Relaxed structures from a DFT study of an O vacancy near the interface of HfO2/SiO2 on Si(001) (model 2)

They can include metastable forms and reference structures, such as a clean host or a free molecule. Learned potentials proposed many of the starting structures, and made any amorphous part.

A periodic cell (H4Hf33O129Si122, charge +2), relaxed in HSE06:
288
Lattice="10.8885 0 0 0 10.8885 0 -0.2638 -0.329 39.0348" pbc="T T T"
O 8.025 7.966 0.217
O 2.796 8.112 0.331
O 2.717 2.564 0.384
Si 9.066 9.181 0.583
Si 7.269 1.513 0.69
Si 8.941 3.263 0.743
Si 6.915 6.862 0.683
Si 1.696 6.957 0.683
Si 3.776 3.726 0.828
Si 3.933 9.202 0.774
Si 1.622 1.486 0.925
Si 10.82 8.072 1.792
Si 5.475 2.544 1.911
Si 8.102 5.234 1.982
Si 2.672 5.345 2.106
Si 5.446 8.023 2.117
Si 2.746 10.721 2.087
Si 8.123 10.731 2.09
Si 0.005 2.602 2.183
Si 9.521 6.676 3.25
Si 1.256 9.379 3.309
Si 4.116 1.236 3.367
Si 9.502 1.181 3.436
Si 6.73 3.924 3.362
Si 4.071 6.659 3.439
Si 1.267 4.08 3.475
Si 6.733 9.438 3.456
Si 2.698 2.608 4.691
Si 8.115 2.585 4.722
Si 2.645 8.044 4.695
Si 8.147 8.022 4.679
Si 5.41 5.288 4.761
Si 10.791 5.402 4.783
Si -0.005 10.726 4.76
Si 5.381 10.781 4.803
Si 1.359 1.23 6.062
Si 6.771 1.245 6.109
Si 4.037 3.947 6.105
Si 9.463 3.96 6.083
Si 1.319 6.713 6.102
Si 6.79 6.666 6.063
Si 3.999 9.39 6.086
Si 9.49 9.373 6.085
Si -0.024 2.59 7.398
Si 2.672 5.329 7.435
Si 8.117 5.314 7.444
Si 5.393 8.018 7.403
Si 8.124 10.75 7.431
Si 5.418 2.601 7.458
Si -0.032 8.044 7.461
Si 2.673 10.758 7.451
Si 4.057 1.222 8.776
Si 9.498 1.237 8.763
Si 1.317 3.953 8.773
Si 6.771 3.974 8.821
Si 4.038 6.681 8.798
Si 9.487 6.667 8.785
Si 1.313 9.403 8.816
Si 6.757 9.37 8.764
Si 2.705 2.599 10.1
Si 8.183 2.624 10.143
Si -0.06 5.295 10.129
Si 8.121 8.02 10.129
Si 5.405 10.733 10.109
Si 10.799 10.735 10.135
Si 5.394 5.326 10.161
Si 2.684 8.048 10.171
Si 1.312 1.227 11.382
Si 6.808 1.208 11.397
Si 4.055 3.933 11.498
Si 1.275 6.66 11.472
Si 6.778 6.675 11.507
Si 4.067 9.413 11.522
Si 9.443 9.373 11.523
Si 9.521 3.979 11.575
Si 2.63 -0.08 12.77
Si 5.486 2.531 12.763
Si 0.071 2.558 12.82
Si 2.645 5.305 12.797
Si 8.08 10.778 12.842
Si 8.091 5.329 12.927
Si 10.788 7.98 12.866
Si 5.473 8.071 12.87
Si 9.542 1.215 14.113
Si 4.015 1.286 14.088
Si 4.059 6.656 14.083
Si 1.307 9.395 14.1
Si 6.769 3.847 14.233
Si 1.417 3.887 14.241
Si 6.714 9.514 14.315
Si 9.389 6.721 14.352
Si 5.004 4.928 15.311
Si 2.866 8.199 15.349
Si 3.437 3.15 15.419
Si 10.571 4.957 15.377
Si 10.696 10.572 15.441
Si 8.416 2.69 15.521
Si 4.925 10.569 15.525
Si 8.334 8.49 15.676
O 9.454 3.89 15.897
O 3.923 9.325 15.888
O 9.575 9.5 16.002
H 0.449 0.317 16.625
O 2.164 7.467 16.62
H 5.306 5.281 16.727
O 0.461 5.372 16.723
O 8.075 1.908 16.909
O 5.111 0.424 16.973
O 3.846 2.741 16.987
O 7.62 8.334 17.164
Si 1.236 6.508 17.497
Si 4.698 1.704 17.885
O 0.089 7.429 18.162
Si 7.648 1.472 18.405
O 2.156 5.655 18.531
O 7.631 10.723 18.491
O 6.129 2.075 18.593
Si 7.633 9.115 18.585
O 3.635 1.483 19.121
O 3.979 7.404 19.073
O 8.931 8.597 19.427
O 4.192 9.936 19.381
O 8.7 2.05 19.502
O 6.387 8.552 19.491
Si 10.405 7.926 19.564
Si 3.122 6.178 19.69
Si 4.818 8.535 19.855
Si 3.683 0.319 20.2
O 4.197 5.124 20.235
O 0.622 8.79 20.297
O 10.551 3.784 20.545
O 10.039 6.598 20.495
Si 9.711 2.386 20.745
O 6.81 5.819 20.679
O 2.279 -0.133 20.927
O -0.113 1.125 20.924
O 2.086 6.586 20.902
Si 5.478 5.096 21.214
O 4.63 0.67 21.448
O 4.325 8.365 21.416
O 5.68 3.558 21.619
Hf 8.303 6.732 21.578
Hf 2.017 8.523 21.696
O 7.06 10.494 21.689
Hf 0.291 5.26 21.753
Si 1.053 0.539 21.86
O 8.858 2.433 22.135
O 9.17 8.649 22.203
Si 5.758 0.235 22.466
O 6.888 7.972 22.584
Si 7.768 9.369 22.627
O 9.206 5.46 22.701
O 5.155 5.734 22.741
O 0.728 10.034 22.677
O 1.684 1.61 22.843
O 0.628 7.376 22.962
O 0.033 3.798 23.068
O 2.093 5.04 23.102
O 6.127 1.502 23.425
Hf 5.467 3.552 23.549
Hf 4.989 7.699 23.549
O 2.992 8.189 23.506
O 5.48 9.998 23.64
Hf 9.152 3.341 23.851
Hf 1.673 3.193 24.042
Hf 10.423 8.865 23.98
O 8.208 10.062 24.025
O 3.742 2.807 24.233
O 7.243 3.974 24.277
Hf 2.022 6.57 24.433
O 8.998 7.735 24.947
O -0.101 2.401 25.131
O 3.901 6.497 25.108
Hf 6.721 0.34 25.155
O 8.296 1.839 25.205
O 6.225 7.448 25.224
O 0.726 5.25 25.366
O 0.138 10.256 25.404
O 0.698 7.839 25.598
O 5.283 4.266 25.843
O 9.179 4.474 25.868
O 2.073 3.274 26.065
Hf 10.014 6.362 26.073
Hf 9.833 0.808 26.182
O 5.883 1.854 26.163
Hf 3.952 2.627 26.321
Hf 7.244 3.469 26.373
Hf 7.53 8.526 26.405
O 5.762 9.938 26.364
O 8.245 10.463 26.492
Hf 5.262 6.196 26.645
Hf 0.255 3.734 26.896
O 3.294 0.821 27.054
Hf 1.227 9.455 27.119
O 3.082 8.679 27.199
O 9.024 7.57 27.444
O 6.933 5.142 27.472
O 9.685 2.359 27.556
O -0.142 5.565 27.835
O 6.305 7.693 27.797
O -0.034 0.054 27.89
Hf 4.526 10.047 28.008
O 3.874 6.005 28.112
O 3.801 3.294 28.215
O 7.295 2.687 28.354
O 1.067 2.717 28.455
O 0.804 8.055 28.493
Hf 2.743 1.632 29.002
O 2.361 10.285 28.998
Hf 2.766 7.448 29.081
O 6.428 10.053 29.051
O 4.604 0.822 29.243
Hf 9.953 7.073 29.234
Hf 10.336 1.532 29.289
Hf 7.175 4.479 29.433
O 4.386 8.53 29.51
Hf 6.535 1.191 29.654
O 8.887 5.416 29.723
Hf 4.092 4.583 29.836
Hf 6.338 8.06 29.845
O 5.884 5.963 29.904
O 8.631 0.661 30.023
O 8.45 8.246 30.057
O 5.661 3.225 30.158
O 2.608 5.795 30.347
O 1.187 1.127 30.409
O 2.977 2.99 30.642
O 10.36 2.983 30.805
Hf 1.667 10.014 30.892
O -0.188 6.514 31.007
O 2.1 8.095 30.954
O 10.611 9.776 31.021
Hf 8.696 9.96 31.293
O 7.789 3.877 31.4
O 6.47 1.218 31.607
Hf 9.701 4.788 31.561
Hf 1.308 2.795 31.701
O 6.726 9.196 31.66
O 4.849 4.689 32.071
O 3.153 10.486 32.072
Hf 6.196 3.059 32.246
Hf 1.587 6.521 32.19
O 0.814 4.595 32.347
O 5.39 7.351 32.498
Si 4.744 5.959 33.105
Si 6.105 8.695 33.085
O 1.254 1.67 33.266
O 3.193 6.232 33.333
O 8.814 10.263 33.251
O 9.071 5.174 33.357
Si 3.773 -0.188 33.535
O 0.55 7.427 33.588
O 5.056 9.758 33.74
O 3.841 1.475 33.798
O 6.401 3.193 34.192
O 7.289 8.427 34.156
O 5.699 5.691 34.374
Si 2.289 1.349 34.462
O 2.531 -0.272 34.647
Si 8.502 9.454 34.618
Si 9.328 4.936 34.919
O 10.35 3.661 35.109
Si 0.006 7.514 35.094
Si 6.388 4.456 35.184
O 9.852 8.761 35.192
O 10.027 6.227 35.565
O 1.787 2.247 35.684
O 7.91 4.727 35.67
O 7.882 10.323 35.852
O 1.647 4.81 36.01
Si 0.77 3.474 36.05
O 1.305 7.479 36.097
O 5.458 4.311 36.488
Si 1.934 6.175 36.838
O 3.558 6.232 37.007
O 9.257 1.202 37.137
Si 8.236 -0.059 37.334
O 0.199 3.128 37.532
Si 4.698 5.217 37.578
O 6.963 0.537 38.183
Si 10.282 1.894 38.151
O 8.984 9.677 38.21
O 1.153 5.976 38.254
H 8.739 3.621 38.433
O 5.815 6.047 38.412
O 3.972 4.136 38.51
H 4.281 9.472 38.596
O 0.41 0.745 38.677

A periodic cell (H4Hf33O129Si122, charge +2), relaxed in HSE06:
288
Lattice="10.8885 0 0 0 10.8885 0 -0.2638 -0.329 39.0348" pbc="T T T"
O 7.987 8.024 0.211
O 2.775 8.124 0.339
O 2.625 2.625 0.424
Si 9.057 9.208 0.601
Si 6.863 6.935 0.692
Si 1.677 6.964 0.688
Si 7.293 1.538 0.759
Si 3.74 3.754 0.829
Si 3.883 9.242 0.797
Si 1.522 1.565 0.996
Si 8.959 3.279 1.111
Si 10.803 8.076 1.805
Si 5.449 2.555 1.908
Si 8.073 5.308 1.933
Si 2.647 5.356 2.128
Si 5.406 8.068 2.133
Si 8.132 10.734 2.14
Si 2.68 10.762 2.086
Si 10.83 2.587 2.359
Si 6.745 3.925 3.344
Si 9.506 6.681 3.264
Si 1.247 9.373 3.332
Si 4.095 1.24 3.372
Si 1.283 4.074 3.541
Si 4.068 6.656 3.453
Si 6.724 9.44 3.485
Si 9.514 1.102 3.566
Si 2.709 2.612 4.734
Si 8.107 2.571 4.746
Si 2.644 8.037 4.711
Si 8.142 8.018 4.702
Si 5.42 5.277 4.767
Si 10.781 5.407 4.804
Si -0.001 10.66 4.847
Si 5.365 10.787 4.814
Si 1.361 1.22 6.093
Si 6.75 1.247 6.133
Si 4.051 3.943 6.133
Si 9.454 3.956 6.1
Si 1.308 6.716 6.124
Si 6.785 6.659 6.079
Si 9.478 9.334 6.146
Si 3.99 9.39 6.102
Si -0.032 2.583 7.414
Si 2.668 5.325 7.447
Si 5.385 8.013 7.415
Si 5.414 2.598 7.495
Si 8.109 5.307 7.464
Si -0.04 8.02 7.51
Si 8.111 10.746 7.45
Si 2.671 10.752 7.479
Si 4.052 1.215 8.804
Si 9.489 1.232 8.781
Si 1.313 3.946 8.786
Si 6.769 3.968 8.848
Si 9.479 6.644 8.819
Si 4.029 6.677 8.813
Si 1.307 9.398 8.842
Si 6.747 9.363 8.781
Si 2.695 2.593 10.118
Si 8.114 8.012 10.146
Si 5.4 10.724 10.131
Si 8.18 2.617 10.165
Si -0.063 5.278 10.154
Si 5.385 5.322 10.178
Si 2.678 8.041 10.191
Si 10.789 10.731 10.154
Si 1.302 1.222 11.4
Si 6.803 1.199 11.415
Si 4.046 3.928 11.513
Si 1.269 6.652 11.489
Si 6.769 6.67 11.523
Si 4.059 9.406 11.543
Si 9.434 9.365 11.539
Si 9.517 3.966 11.599
Si 2.62 -0.087 12.786
Si 0.065 2.548 12.844
Si 5.477 2.523 12.775
Si 2.638 5.298 12.815
Si 8.083 5.322 12.94
Si 10.78 7.972 12.881
Si 5.468 8.064 12.887
Si 8.074 10.77 12.86
Si 9.536 1.204 14.132
Si 4.006 1.281 14.102
Si 4.055 6.65 14.096
Si 1.297 9.388 14.115
Si 6.759 3.841 14.244
Si 1.409 3.882 14.26
Si 6.707 9.508 14.33
Si 9.379 6.713 14.364
Si 4.997 4.923 15.326
Si 3.428 3.147 15.431
Si 10.557 4.949 15.39
Si 2.86 8.192 15.357
Si 8.404 2.682 15.529
Si 4.916 10.562 15.537
Si 10.687 10.561 15.461
Si 8.325 8.48 15.688
O 9.442 3.88 15.91
O 3.914 9.319 15.903
O 9.566 9.488 16.022
H 0.441 0.303 16.646
O 2.159 7.451 16.624
H 5.302 5.274 16.742
O 0.436 5.367 16.742
O 8.056 1.899 16.916
O 5.102 0.418 16.985
O 3.838 2.738 16.999
O 7.608 8.322 17.175
Si 1.224 6.503 17.502
Si 4.687 1.699 17.894
O 0.084 7.439 18.161
Si 7.634 1.463 18.412
O 2.138 5.648 18.539
O 7.622 10.714 18.501
O 6.117 2.066 18.608
Si 7.62 9.106 18.592
O 3.62 1.477 19.126
O 3.97 7.394 19.076
O 8.914 8.581 19.44
O 4.18 9.928 19.384
O 8.689 2.044 19.504
O 6.376 8.545 19.501
Si 10.397 7.924 19.565
Si 3.11 6.169 19.692
Si 4.805 8.528 19.858
Si 3.671 0.311 20.203
O 4.183 5.111 20.235
O 0.609 8.789 20.303
O 10.546 3.772 20.549
O 10.036 6.59 20.488
Si 9.703 2.375 20.744
O 6.795 5.816 20.668
O 2.269 -0.144 20.931
O -0.125 1.111 20.919
O 2.077 6.582 20.905
Si 5.468 5.087 21.207
O 4.618 0.666 21.45
O 4.311 8.358 21.418
O 5.678 3.551 21.616
Hf 8.29 6.734 21.558
Hf 2.009 8.516 21.697
O 7.049 10.493 21.696
Hf 0.276 5.255 21.75
Si 1.04 0.53 21.858
O 8.851 2.419 22.135
O 9.157 8.648 22.206
Si 5.744 0.231 22.47
O 6.873 7.965 22.577
Si 7.751 9.362 22.63
O 9.184 5.46 22.683
O 5.144 5.724 22.736
O 0.718 10.028 22.68
O 1.666 1.608 22.837
O 0.616 7.366 22.961
O 0.013 3.808 23.078
O 2.081 5.032 23.1
O 6.107 1.497 23.432
Hf 5.454 3.555 23.544
Hf 4.976 7.691 23.545
O 2.979 8.182 23.508
O 5.462 9.991 23.64
Hf 9.133 3.331 23.849
Hf 1.656 3.186 24.037
Hf 10.414 8.853 23.974
O 8.18 10.044 24.038
O 3.729 2.806 24.226
O 7.228 3.966 24.282
Hf 2.012 6.561 24.432
O 8.987 7.722 24.938
O -0.12 2.392 25.121
O 3.89 6.485 25.105
Hf 6.7 0.333 25.158
O 8.276 1.829 25.201
O 6.213 7.435 25.217
O 0.72 5.243 25.372
O 0.121 10.246 25.399
O 0.685 7.83 25.594
O 5.271 4.256 25.84
O 9.166 4.468 25.862
O 2.054 3.253 26.06
Hf 10.002 6.354 26.067
Hf 9.816 0.798 26.171
O 5.87 1.843 26.18
Hf 3.939 2.621 26.311
Hf 7.232 3.457 26.379
Hf 7.522 8.519 26.388
O 5.743 9.925 26.361
O 8.227 10.458 26.496
Hf 5.252 6.186 26.641
Hf 0.237 3.727 26.887
O 3.274 0.812 27.046
Hf 1.21 9.449 27.113
O 3.065 8.673 27.194
O 9.01 7.562 27.432
O 9.662 2.355 27.539
O 6.911 5.123 27.482
O -0.167 5.554 27.835
O 6.302 7.68 27.785
O -0.05 0.053 27.882
Hf 4.508 10.041 28.004
O 3.857 6.001 28.105
O 3.785 3.289 28.202
O 7.286 2.676 28.369
O 1.042 2.723 28.453
O 0.784 8.049 28.484
Hf 2.72 1.623 28.979
O 6.405 10.048 29.047
O 2.343 10.274 28.996
Hf 2.749 7.447 29.076
O 4.579 0.817 29.241
Hf 9.936 7.068 29.224
Hf 10.306 1.532 29.273
Hf 7.15 4.463 29.45
O 4.377 8.518 29.5
Hf 6.513 1.18 29.655
O 8.85 5.423 29.733
Hf 4.073 4.582 29.824
Hf 6.334 8.053 29.825
O 5.861 5.956 29.903
O 8.616 0.647 30.021
O 8.449 8.259 30.035
O 5.631 3.213 30.166
O 2.59 5.792 30.344
O 1.158 1.12 30.384
O 2.951 2.99 30.615
O 10.317 2.991 30.78
O 2.072 8.093 30.94
Hf 1.655 10.018 30.899
O -0.21 6.516 31.002
O 10.605 9.77 31.073
Hf 8.688 9.96 31.301
O 7.75 3.871 31.425
O 6.455 1.199 31.608
Hf 1.274 2.815 31.645
Hf 9.661 4.799 31.557
O 6.736 9.161 31.648
O 4.824 4.682 32.075
O 3.175 10.429 32.058
Hf 1.562 6.528 32.186
Hf 6.145 3.033 32.263
O 0.779 4.598 32.341
O 5.366 7.349 32.506
Si 4.722 5.955 33.105
Si 6.122 8.673 33.077
O 1.299 1.643 33.178
O 9.032 5.29 33.33
O 3.169 6.228 33.323
O 8.758 10.293 33.264
Si 3.853 -0.159 33.474
O 3.933 1.529 33.606
O 0.561 7.455 33.6
O 5.12 9.786 33.724
O 7.303 8.394 34.15
O 6.391 3.202 34.205
Si 2.404 1.441 34.334
O 5.679 5.694 34.376
O 2.668 -0.15 34.647
Si 8.473 9.463 34.624
Si 9.321 5.011 34.878
O 10.388 3.751 34.982
Si 0.005 7.57 35.1
Si 6.386 4.472 35.188
O 9.853 8.818 35.185
O 1.952 2.453 35.48
O 7.922 4.739 35.646
O 10.014 6.284 35.566
Si 0.85 3.592 35.866
O 1.651 4.962 35.911
O 7.82 10.281 35.882
O 1.286 7.575 36.129
O 5.47 4.345 36.506
Si 1.936 6.261 36.837
O 9.307 1.164 36.964
O 3.559 6.279 37.01
Si 8.256 -0.05 37.326
O 0.319 3.119 37.324
Si 4.681 5.245 37.586
Si 10.33 1.938 37.894
O 7.069 0.646 38.216
O 1.156 5.99 38.243
O 9.005 9.714 38.23
O 5.782 6.082 38.426
O 3.933 4.154 38.498
H 9.316 2.963 38.635
H 4.242 9.503 38.619
O 0.284 0.879 38.734

A periodic cell (H4Hf33O129Si122, charge +1, net moment 1 μB), relaxed in HSE06:
288
Lattice="10.8885 0 0 0 10.8885 0 -0.2638 -0.329 39.0348" pbc="T T T"
O 7.969 8.002 0.166
O 2.764 8.055 0.274
O 2.624 2.596 0.415
Si 9.048 9.181 0.543
Si 1.667 6.89 0.609
Si 6.849 6.902 0.63
Si 7.331 1.538 0.68
Si 3.868 9.178 0.731
Si 3.747 3.716 0.816
Si 1.531 1.509 0.946
Si 9.037 3.28 0.985
Si 10.803 8.034 1.736
Si 8.095 5.277 1.849
Si 5.475 2.518 1.86
Si 2.691 10.709 2.036
Si 2.642 5.319 2.095
Si 5.399 8.03 2.084
Si 8.134 10.719 2.082
Si 10.831 2.543 2.301
Si 9.506 6.648 3.206
Si 4.109 1.195 3.32
Si 6.772 3.891 3.285
Si 1.246 9.328 3.277
Si 4.064 6.625 3.413
Si 6.719 9.417 3.426
Si 9.509 1.075 3.521
Si 1.28 4.027 3.495
Si 8.14 7.99 4.646
Si 8.108 2.54 4.711
Si 2.717 2.571 4.684
Si 5.431 5.244 4.711
Si 2.639 8.002 4.674
Si 10.776 5.368 4.754
Si -0.001 10.625 4.793
Si 5.366 10.75 4.776
Si 1.36 1.185 6.048
Si 6.783 6.632 6.033
Si 6.746 1.216 6.096
Si 4.057 3.909 6.083
Si 9.451 3.928 6.066
Si 1.299 6.678 6.083
Si 9.475 9.304 6.099
Si 3.984 9.358 6.067
Si -0.034 2.55 7.377
Si 2.667 5.29 7.404
Si 8.102 5.28 7.428
Si 5.379 7.981 7.379
Si 2.664 10.721 7.446
Si 8.107 10.714 7.413
Si 5.408 2.567 7.461
Si -0.05 7.987 7.471
Si 9.482 1.202 8.748
Si 6.739 9.333 8.749
Si 4.041 1.187 8.775
Si 1.309 3.916 8.751
Si 6.76 3.942 8.815
Si 4.021 6.645 8.78
Si 9.466 6.619 8.792
Si 1.295 9.367 8.809
Si 2.684 2.565 10.095
Si 8.169 2.588 10.136
Si 10.816 5.248 10.123
Si 8.098 7.984 10.126
Si 5.39 10.694 10.104
Si 10.778 10.7 10.126
Si 5.374 5.293 10.152
Si 2.666 8.01 10.161
Si 1.285 1.195 11.376
Si 6.789 1.173 11.392
Si 4.034 3.903 11.493
Si 1.254 6.625 11.466
Si 6.749 6.644 11.509
Si 9.418 9.341 11.519
Si 4.045 9.376 11.517
Si 9.503 3.941 11.573
Si 0.044 2.52 12.823
Si 5.464 2.497 12.759
Si 2.623 5.274 12.796
Si 8.055 10.745 12.846
Si 2.606 10.775 12.761
Si 8.069 5.296 12.924
Si 10.76 7.945 12.861
Si 5.441 8.037 12.881
Si 9.511 1.185 14.123
Si 3.988 1.255 14.084
Si 4.021 6.627 14.1
Si 1.279 9.364 14.09
Si 6.745 3.814 14.232
Si 1.39 3.857 14.236
Si 6.681 9.488 14.322
Si 9.358 6.694 14.355
Si 4.978 4.893 15.31
Si 3.405 3.119 15.418
Si 10.548 4.933 15.377
Si 2.818 8.171 15.367
Si 10.67 10.537 15.44
Si 8.389 2.663 15.539
Si 4.887 10.544 15.536
Si 8.295 8.465 15.692
O 9.43 3.865 15.89
O 3.887 9.296 15.885
O 9.551 9.463 15.995
H 0.432 0.277 16.62
O 2.081 7.477 16.635
H 5.285 5.241 16.725
O 0.452 5.348 16.709
O 8.048 1.896 16.929
O 5.056 0.406 16.977
O 3.8 2.712 16.981
O 7.571 8.326 17.167
Si 1.186 6.487 17.525
Si 4.648 1.685 17.902
O 0.012 7.358 18.2
Si 7.606 1.459 18.431
O 2.132 5.64 18.531
O 7.569 10.711 18.486
O 6.084 2.066 18.586
Si 7.573 9.101 18.601
O 3.585 1.487 19.133
O 3.897 7.427 19.07
O 8.884 8.604 19.417
O 4.143 9.959 19.387
O 8.647 2.028 19.532
O 6.315 8.542 19.485
Si 10.335 7.9 19.6
Si 3.07 6.188 19.71
Si 4.743 8.547 19.866
Si 3.62 0.326 20.227
O 4.17 5.16 20.248
O 0.564 8.776 20.293
O 10.461 3.8 20.561
O 9.95 6.598 20.552
Si 9.643 2.396 20.795
O 6.772 5.8 20.758
O 2.211 -0.118 20.939
O 2.017 6.573 20.907
O 10.724 1.15 20.984
Si 5.413 5.109 21.277
O 4.238 8.375 21.415
O 4.568 0.677 21.469
O 5.574 3.562 21.664
Hf 8.249 6.709 21.686
Hf 1.946 8.513 21.72
O 6.973 10.474 21.733
Hf 0.233 5.24 21.814
Si 1.002 0.545 21.912
O 8.768 2.442 22.166
O 9.083 8.653 22.245
Si 5.669 0.216 22.513
O 6.805 7.951 22.628
Si 7.673 9.353 22.681
O 0.666 10.02 22.687
O 9.187 5.443 22.79
O 5.072 5.748 22.789
O 1.649 1.583 22.917
O 0.561 7.364 22.971
O -0.016 3.719 23.06
O 2.016 5.026 23.125
O 6.047 1.487 23.458
O 2.909 8.184 23.519
Hf 5.397 3.539 23.599
Hf 4.909 7.719 23.617
O 5.363 9.974 23.664
Hf 9.103 3.327 23.906
Hf 10.366 8.86 24.024
Hf 1.605 3.19 24.111
O 8.074 10.027 24.095
O 3.672 2.816 24.302
O 7.187 3.982 24.265
Hf 1.947 6.563 24.465
O 8.943 7.721 24.967
Hf 6.666 0.39 25.222
O -0.144 2.413 25.195
O 3.806 6.545 25.171
O 8.253 1.857 25.253
O 6.131 7.507 25.273
O 0.636 5.23 25.357
O 0.048 10.247 25.418
O 0.64 7.827 25.606
O 5.211 4.368 25.846
O 9.083 4.48 25.899
O 5.818 1.956 26.139
O 2.032 3.334 26.13
Hf 9.955 6.339 26.114
Hf 9.792 0.832 26.273
Hf 3.914 2.746 26.395
Hf 7.163 3.594 26.385
Hf 7.498 8.559 26.413
O 5.696 10.033 26.434
O 8.198 10.488 26.54
Hf 5.156 6.288 26.748
Hf 0.205 3.708 27.003
Hf 1.176 9.415 27.148
O 3.329 0.973 27.247
O 3.074 8.788 27.22
O 6.825 5.22 27.526
O 8.954 7.558 27.468
O 9.716 2.319 27.667
O 6.27 7.764 27.816
O 0.05 0.053 27.874
O 10.67 5.538 27.859
Hf 4.472 10.123 28.114
O 3.813 6.201 28.247
O 7.221 2.792 28.3
O 3.858 3.5 28.306
O 1.092 2.723 28.513
O 0.728 7.996 28.465
Hf 2.877 1.891 29.142
O 6.445 10.117 29.064
O 2.304 10.029 29.193
Hf 9.905 7.108 29.279
Hf 2.703 7.719 29.262
O 4.587 0.835 29.42
Hf 10.491 1.377 29.424
Hf 7.144 4.485 29.512
O 8.595 0.755 29.648
Hf 6.583 1.266 29.559
O 4.445 8.61 29.623
O 8.845 5.439 29.756
Hf 6.392 8.128 29.841
Hf 4.111 4.787 29.989
O 5.91 6.026 29.98
O 8.53 8.424 30.067
O 5.629 3.197 30.256
O 1.482 1.25 30.459
O 2.698 6.044 30.524
O 2.877 3.277 30.785
O 10.482 10.477 30.813
O 10.473 2.858 31.004
O -0.189 6.424 30.998
O 1.784 8.224 31.085
Hf 1.617 10.194 31.162
Hf 8.503 10.3 31.232
O 7.82 3.795 31.368
O 6.973 1.102 31.498
Hf 9.663 4.711 31.564
O 6.748 9.165 31.661
Hf 1.356 2.736 31.977
O 4.921 4.743 32.135
O 3.34 10.371 32.09
Hf 1.518 6.527 32.24
Hf 6.109 2.864 32.302
O 0.759 4.576 32.493
O 5.314 7.422 32.629
O 1.131 0.79 32.874
O 4.655 1.612 32.891
Si 6.147 8.726 33.111
Si 4.695 5.998 33.163
O 8.808 10.343 33.227
Si 4.167 0.138 33.292
O 8.967 5.402 33.274
O 3.129 6.209 33.373
O 0.555 7.588 33.61
O 5.295 9.943 33.752
O 7.378 8.391 34.127
O 6.54 3.319 34.177
Si 1.633 0.923 34.416
O 1.554 2.635 34.402
O 5.551 5.749 34.504
O 3.129 0.356 34.581
Si 8.504 9.503 34.568
Si 9.187 5.181 34.836
O 10.13 3.843 35.008
Si 0.001 7.652 35.099
Si 6.36 4.535 35.19
O 9.894 8.934 35.218
Si 0.748 3.594 35.482
O 9.978 6.388 35.535
O 7.833 4.991 35.687
O 1.585 4.91 35.776
O 7.795 10.292 35.827
O 1.283 7.546 36.136
O 5.472 4.243 36.516
O 0.643 2.7 36.845
Si 1.9 6.173 36.751
O 9.329 1.115 36.902
O 3.518 6.169 36.941
Si 8.255 -0.071 37.261
Si 4.665 5.18 37.54
Si 10.502 1.83 37.674
O 7.074 0.634 38.156
O 1.147 5.878 38.18
O 8.993 9.693 38.183
O 5.739 6.066 38.379
H 9.673 2.942 38.537
O 3.929 4.119 38.495
O 0.363 0.814 38.649
H 4.226 9.441 38.554
